r2SCAN+rVV10 run on dried amorphous SiO2, with strained, exposed Si and 1.4 free OH per nm², Cl atom (in Cl5Ta; bonded to Ta; Cl-Ta 2.32 Å; one of 3 alike) of reacted TaCl5 (inserted into a surface Si-O bond), coverage 0.69 per nm² (remark: one small patch, and a learned potential made the glass; the surface is metastable, as it has a lower form; other products may be lower) finished: vertical distance above the highest heavy atom of the adsorbate-free surface = 1.7 Å
r2SCAN ΔSCF run on amorphous InGaZnO4, In atom (neighbours O at 2.04, 2.04, 2.12 and 2.15 Å; nearest metal Ga at 2.94 Å; 2.48 Å from the defect) at an O vacancy (charge +2; the missing O was bonded to 2 In and 2 Zn; nearest metals Zn at 2.0 Å, In at 2.2 Å, In at 2.5 Å, Zn at 2.6 Å and Ga at 3.1 Å) (remark: not checked against measurements; a learned potential made the glass; includes a lasting rearrangement of the glass; without the cell's charged background, about 0.2 eV higher per unit of positive charge) finished: indium 3d core-level binding energy minus its mean value in the film without defects = 0.84 eV